{"formula": "SiH₄* on Si-terminated IrSi(011) (setting with b < a < c)", "xc": "rev-vdW-DF2", "remark": "some starts fell apart, so it may be short-lived", "longest Si–H bond in the adsorbed species [Å]": 1.50}
{"formula": "SiH₂OC(CH₃)(CHC(CH₃)(O))(ad) on the (011) face of PtSi ending in a layer of Si (b axis shortest, c axis longest)", "xc": "rev-vdW-DF2", "remark": "some starts fell apart, so it may be short-lived", "longest Si–H bond in the adsorbed species [Å]": 1.50}
{"formula": "SiH₂OCH(CH₂N(CH₃)₂)(CH₃) on Cu(111)", "xc": "rev-vdW-DF2", "longest Si–H bond in the adsorbed species [Å]": 1.57}
{"formula": "SiH3Cl adsorbed on Ni/Si-terminated NiSi(111)", "xc": "rev-vdW-DF2", "longest Si–H bond in the adsorbed species [Å]": 1.50, "Si–Cl bond distance in the adsorbate [Å]": 2.07}